LiRuF6 (P312), +2% biaxial strain in the (11-20) plane
functional: HSE06 hybrid DFT
remark: without LO-TO splitting
ω$_{max}$(Γ): 671 cm^-1

Ga$_3$Pd (Cmcm, no. 63)
functional: DFT (PBEsol)
remark: doubtful: it relaxed to a cell whose proportions differ from the given one's by over 8%
formation energy per atom: -0.27 eV atom⁻¹

Ti$_2$CAs (R3m, no. 160)
functional: r2SCAN meta-GGA
remark: doubtful
intraband plasma energy for polarisation parallel to the c axis: 4.987 eV
ρ$_{0λ}$ along c: 8.180 10⁻¹⁶ Ω m²

MoMgSe$_4$ (C2/c, no. 15)
functional: r²SCAN+rVV10
remark: without LO-TO splitting
ω$_{max}$(Γ): 333 cm^-1

PNO (P3$_2$, no. 145)
functional: WC
calculated minimum direct band gap: 5.754 eV

PbZr$_3$Ba$_4$O$_{12}$ (Im$\bar{3}$m, no. 229), +1.6% strain along [111], no Poisson relaxation
functional: SevenNet-l3i5 (machine-learned potential)
lowest zone-center optical phonon frequency (negative if imaginary): 38.32 cm^-1

PbFCl-type LaSF
functional: r2SCAN meta-GGA
lattice parameter along the a axis: 4.049 Å
cell parameter along the c axis: 6.965 Å
mass density: 5.524 g cm⁻³
mean nearest-neighbor separation: 2.700 Å
shortest La–X distance (X any atom): 2.582 Å
lab value: a = 4.024 Å (PbFCl type, X-ray powder diffraction), density 5.54 g/cm³ (tetragonal PbFCl type, X-ray density)

SnCuGe$_2$O$_6$ (R3, no. 146)
functional: HSE06 hybrid DFT
calculated band gap E$_g$: 0.00 eV